Simulation summary

We ran r²SCAN on tetragonal U$_2$Ni$_2$In(100) (No. 127) (3.7 Å slab) (remark: doubtful) and found that its work function Φ is 2.54 eV. When tetragonal PdAu$_4$Ag$_3$(100) (No. 139) (6.1 Å slab) is calculated with HSE06 (remark: doubtful: it includes the strain energy of another functional's geometry), the surface energy per unit area is 0.99 J m⁻². We ran r2SCAN+SOC on cubic MgScPtAu(110) (No. 216) (4.6 Å slab) (remark: doubtful) and found that its electronic DOS in a window of about ±0.2 eV centered on the Fermi energy is 0.642 states/eV per atom. When Ta substituting for Hf in HfTiNi2Ge4 (P4mm) (1 in 4) is calculated with r²SCAN, the lattice parameter along the a axis is 3.726 Å, the cell length c is 8.634 Å, the ⟨d$_{NN}$⟩ (dopant site, 12-fold coordination) is 2.840 Å and the relative variation of the volume per atom is -1.014 %. We ran PBEsol on a neutral H interstitial defect in tetragonal HfPd$_2$Ag (No. 123) (relative to the pure elements, supercell of 32 atoms) (remark: doubtful) and found that its formation energy E$_f$ is 0.14 eV. We ran rVV10 on monoclinic NbWS$_3$Se (No. 6) and found that its volume is 19.9 Å^3/atom. When the (100) surface of Sr2Pt2Al3 (C2/m) (4.9 Å film) is calculated with r²SCAN (remark: doubtful), the electronic DOS in a window of about ±0.2 eV centered on the Fermi energy is 0.538 states/eV per atom. When a Ta dopant on a W site in cubic WIr$_3$ (No. 221) (1 of 8 replaced) is calculated with vdW-DF3-opt2 (remark: doubtful: it includes the strain energy of another functional's geometry), the energy of substitution is -1.72 eV. We ran HSE06+D3(BJ) on a 2D sheet of orthorhombic SrThBr$_6$ (No. 51) (layer number N = 1) and found that its calculated direct band gap is 3.816 eV and its direction-averaged hole mass m$_h$ (harmonic mean) is 0.942 m₀. We ran PBEsol on a B dopant on a Si site in cubic TiOsRuSi (No. 216) (1 of 8 replaced) and found that its electronic DOS in a window of about ±0.4 eV centered on the Fermi energy is 0.219 states/eV per atom. When orthorhombic Cd$_5$S$_2$Se$_3$(100) (No. 44) (8.5 Å slab) is calculated with BEEF-vdW, the calculated direct band gap is 1.520 eV. We ran TASK on a Si dopant on an O site in orthorhombic AgNCO (No. 63) (Si doping level: 12.5%) and found that its M$_{tot}$ per cell is 1.998 μ_B and its maximum atom-resolved spin moment is 0.362 μ_B.